Calculated properties

1. tetragonal WSb2 (I4/mcm): r²SCAN volume 21.0 Å³ per atom
2. tetragonal CdSnSb2 (I-42d), -2.4% biaxial strain in the (100) plane: r2SCAN+rVV10 volume 33.7 Å³ per atom